{"formula": "TiSb", "sg": "No. 198", "xc": "LDA", "average DOS within approximately ±0.4 eV of the Fermi level [states/eV per atom]": 0.649}